{"formula": "Ca3TeSe2", "sg": "Immm", "xc": "r2SCAN+rVV10", "C44 [GPa]": 25.2, "C55 [GPa]": 47.0, "C66 [GPa]": 26.1}
{"formula": "Ta4RhIr3", "sg": "Pmmm", "xc": "r²SCAN", "C11 [GPa]": 480, "C12 [GPa]": 209, "C13 [GPa]": 211, "C22 [GPa]": 361, "C23 [GPa]": 263, "C33 [GPa]": 359}
{"formula": "SrHfSi2O7", "sg": "C2", "xc": "r²SCAN", "C44 [GPa]": 92.2, "C55 [GPa]": 98.1, "C66 [GPa]": 55.0, "C15 [GPa]": -13.5, "C25 [GPa]": 47.1, "C35 [GPa]": 22.6}
{"formula": "YCuMgTe3", "sg": "P2_1/m", "xc": "r2SCAN+rVV10", "C44 [GPa]": 25.6, "C55 [GPa]": 24.7, "C66 [GPa]": 32.2, "C15 [GPa]": -3.8, "C25 [GPa]": -2.7, "C35 [GPa]": -6.4}
{"formula": "ScCo2Sb", "sg": "Fm-3m", "xc": "r²SCAN", "C11 [GPa]": 229, "C12 [GPa]": 106, "C44 [GPa]": 95.9}
{"formula": "NbRhGa2", "sg": "P4/mmm", "xc": "r²SCAN", "C11 [GPa]": 291, "C12 [GPa]": 114, "C13 [GPa]": 148, "C33 [GPa]": 236, "C44 [GPa]": 106, "C66 [GPa]": 46.4}
{"formula": "Ba2SrPt", "sg": "Cmmm", "xc": "r2SCAN+rVV10", "remark": "elastically unstable", "C44 [GPa]": -9.4, "C55 [GPa]": 5.7, "C66 [GPa]": 12.3}
{"formula": "Ba2AlSb2", "sg": "Ibam", "xc": "r2SCAN+rVV10", "C11 [GPa]": 69.4, "C12 [GPa]": 22.0, "C13 [GPa]": 16.7, "C22 [GPa]": 74.7, "C23 [GPa]": 9.8, "C33 [GPa]": 70.4}
{"formula": "Zr2Rh5Ge", "sg": "Pbam", "xc": "r²SCAN", "C11 [GPa]": 338, "C12 [GPa]": 133, "C13 [GPa]": 166, "C22 [GPa]": 340, "C23 [GPa]": 177, "C33 [GPa]": 319}
{"formula": "cesium antimony iodide", "sg": "P-3m1", "xc": "r2SCAN+rVV10", "C11 [GPa]": 23.8, "C12 [GPa]": 9.4, "C13 [GPa]": 9.0, "C33 [GPa]": 26.9, "C44 [GPa]": 7.4, "C14 [GPa]": 1.1}
{"formula": "Ag2Au2Ga3", "sg": "C2/m", "xc": "r²SCAN", "C11 [GPa]": 151, "C12 [GPa]": 72.2, "C13 [GPa]": 67.6, "C22 [GPa]": 127, "C23 [GPa]": 82.3, "C33 [GPa]": 96.0}
{"formula": "La3Y2Co2", "sg": "C2/m", "xc": "r²SCAN", "C11 [GPa]": 51.0, "C12 [GPa]": 27.5, "C13 [GPa]": 25.3, "C22 [GPa]": 73.5, "C23 [GPa]": 23.8, "C33 [GPa]": 51.5}
{"formula": "PtSeO3", "sg": "P2_1/m", "xc": "r2SCAN+rVV10", "C44 [GPa]": 43.7, "C55 [GPa]": 21.4, "C66 [GPa]": 34.6, "C15 [GPa]": -3.9, "C25 [GPa]": -0.9, "C35 [GPa]": 12.8}
{"formula": "ErNi4Au", "sg": "F-43m", "xc": "r²SCAN", "C11 [GPa]": 257, "C12 [GPa]": 122, "C44 [GPa]": 81.6}
{"formula": "Ba3Fe2WO9", "sg": "P6_3mc", "xc": "r2SCAN+U", "C11 [GPa]": 222, "C12 [GPa]": 92.6, "C13 [GPa]": 69.6, "C33 [GPa]": 257, "C44 [GPa]": 48.8}
{"formula": "Nb5RhIr4", "sg": "P4/mmm", "xc": "r²SCAN", "C11 [GPa]": 436, "C12 [GPa]": 151, "C13 [GPa]": 196, "C33 [GPa]": 453, "C44 [GPa]": 129, "C66 [GPa]": 45.4}
{"formula": "SrFe(AsO4)2", "sg": "C2/m", "xc": "r2SCAN+U", "C11 [GPa]": 99.5, "C12 [GPa]": 40.6, "C13 [GPa]": 26.3, "C22 [GPa]": 198, "C23 [GPa]": 54.0, "C33 [GPa]": 109}
{"formula": "Li2Cu2O(SO4)2", "sg": "P4_2", "xc": "r²SCAN", "C16 [GPa]": -4.2}
{"formula": "Y4CuIn3", "sg": "P4/mmm", "xc": "r²SCAN", "C11 [GPa]": 90.7, "C12 [GPa]": 48.0, "C13 [GPa]": 53.8, "C33 [GPa]": 92.1, "C44 [GPa]": 47.3, "C66 [GPa]": 42.8}
{"formula": "BeZnGe2As4", "sg": "I-42m", "xc": "r²SCAN", "C11 [GPa]": 123, "C12 [GPa]": 48.2, "C13 [GPa]": 50.1, "C33 [GPa]": 120, "C44 [GPa]": 63.3, "C66 [GPa]": 64.0}
{"formula": "Ti7Zn3", "sg": "C2/m", "xc": "r²SCAN", "C44 [GPa]": 71.2, "C55 [GPa]": 32.0, "C66 [GPa]": 73.7, "C15 [GPa]": 23.8, "C25 [GPa]": -7.3, "C35 [GPa]": -16.0}
{"formula": "In3CrO6", "sg": "R-3", "xc": "r2SCAN+U", "C15 [GPa]": 13.4}
{"formula": "calcium triphosphide", "sg": "P-1", "xc": "r²SCAN", "C11 [GPa]": 131, "C12 [GPa]": 29.5, "C13 [GPa]": 24.3, "C22 [GPa]": 82.0, "C23 [GPa]": 29.9, "C33 [GPa]": 127}
{"formula": "Zr4MnGa3", "sg": "Pmm2", "xc": "r²SCAN", "C11 [GPa]": 145, "C12 [GPa]": 103, "C13 [GPa]": 64.3, "C22 [GPa]": 181, "C23 [GPa]": 54.0, "C33 [GPa]": 235}